{"compound": "hexagonal ScNi₂Ge", "space_group": "P6₃/mmc", "method": "phonons alone in PBEsol, at 300 K", "mean free path of electrons at 300 K [nm]": 8.0}
{"compound": "PdSbTe", "space_group": "P213", "method": "r2SCAN", "resistivity at 300 K of a square wire 8 nm wide in r2SCAN [μΩ cm]": 62.3}
{"compound": "BeTe", "space_group": "F-43m", "method": "HSEsol", "volume [Å³ per atom]": 22}
{"compound": "monoclinic Ag₂MgGeO₄", "space_group": "Pc", "method": "r2SCAN", "remark": "without LO-TO splitting", "highest zone-center phonon frequency [cm⁻¹]": 792}
{"compound": "tetragonal Mn₃Fe", "space_group": "P4/mmm", "system": "(111) facet", "method": "r2SCAN", "work function [eV]": 4.6}
{"compound": "Ge2N3H", "space_group": "Cmc21", "system": "(110) surface", "method": "r2SCAN", "ionization potential [eV]": 6.5}
{"compound": "orthorhombic CaCuCd₂", "space_group": "Cmcm", "system": "(130) facet", "method": "r2SCAN", "surface energy [J/m²]": 0.8}
{"compound": "trigonal K₃V₃O₈", "space_group": "P-3m1", "method": "r²SCAN+U", "lowest optical vibration at Γ [cm⁻¹]": 61}
{"compound": "V₂AlC MAX phase", "space_group": "P6₃/mmc", "method": "r²SCAN, intrinsic part, bands filled at 300 K", "spin Hall conductivity in r2SCAN with the spin along its own flow [ħ/e S/cm]": 75, "spin Hall conductivity in r2SCAN [ħ/e S/cm]": -116}
{"compound": "hexagonal Ni₂Bi₃", "space_group": "P6₃/mmc", "method": "r²SCAN, intrinsic part, bands filled at 300 K", "spin Hall conductivity in r2SCAN [ħ/e S/cm]": 497, "spin Hall conductivity in r2SCAN with the spin along its own flow [ħ/e S/cm]": 114}
{"compound": "cubic ZnMn₂Se₄", "space_group": "Fd-3m", "method": "r2SCAN", "volume [Å³ per atom]": 22}
{"compound": "tetragonal Er₂Ni₂Cd", "space_group": "P4/mbm", "method": "r2SCAN", "remark": "4f moments left out", "net magnetic moment [μB per atom]": 0.0}